DFT results

| Compound | Symmetry | System | experiment | Method | Remark | Result |
|---|---|---|---|---|---|---|
| (0 0 1) Pd<sub>8</sub>AuSn<sub>2</sub> surface | Immm, no. 71 | 6.0 Å slab | - | rev-vdW-DF2 | doubtful: it includes the strain energy of another functional's geometry | E<sub>surf</sub> 1.52 J m-2 |
| (0 1 0) Ti<sub>2</sub>Cu<sub>3</sub>Al surface | Cmmm, no. 65 | 19.0 Å slab | - | r2SCAN | - | net magnetization 0.27 μ_B/atom |
| Ga2SSeTe | Cm | (010) surface, 3.9 Å film | - | MS1 | - | ionization energy 5.77 eV |
| chalcopyrite copper aluminum disulfide | I-42d, no. 122 | - | band gap 3.5 eV (chalcopyrite, 298 K) | LC-ωPBE | - | calculated max. energy gap near E<sub>F</sub> 7.988 eV; calculated energy separation between the highest filled and lowest empty states 7.988 eV |
| (0 1 0) CdGa<sub>4</sub>Bi<sub>4</sub>S surface | R3m, no. 160 | 8.9 Å slab | - | BEEF-vdW | doubtful: it includes the strain energy of another functional's geometry | E<sub>surf</sub> 0.27 J m-2 |
| (0 1 0) Cs<sub>2</sub>PdS<sub>2</sub> surface | Immm, no. 71 | 18.4 Å slab | - | HSE06 | - | mean NN distance 2.797 Å; geometric slab thickness excluding atomic radii 17.73 Å; shortest nearest-neighbor distance 2.385 Å |
| MgSc<sub>2</sub>Br<sub>6</sub> | C2/m, no. 12 | Sc<sub>i</sub><sup>×</sup> center, simulation box of 27 atoms | - | rev-vdW-DF2 | - | density of states N(E) averaged over approximately E<sub>F</sub> ± 0.4 eV 0.515 states/eV per atom |
| Hf4NiAl | I422 | neutral Hf-on-Ni antisite, 24-atom cell | - | r2SCAN | - | density of states N(E) averaged over approximately E<sub>F</sub> ± 0.4 eV 0.944 states/eV per atom |